Computed values

[PBE] 3R-copper indium oxide, F atom occupying an O lattice site, 1 in 14 (remark: doubtful: it includes the strain energy of another functional's geometry): substitution energy = -0.3 eV